Ba₃Sc₂TeO₉ (P6₃mc, #186) was studied in r2SCAN meta-GGA, where its powder d equals 0.67 pm/V, its largest d with pump and harmonic polarised alike equals 0.80 pm/V and its Miller ratio equals 0.026 pm/V.